DFT results

Compound & Symmetry & System & Method & Density of states within about 0.4 eV of the Fermi level [states/eV per atom] \\
\hline
Nb$_{14}$RuPt & #65 & neutral Nb monovacancy (site 2 of 6), 32-atom host supercell & PBEsol & 0.920 \\
WRu$_2$ & #15 & - & r2SCAN+SOC & 0.757 \\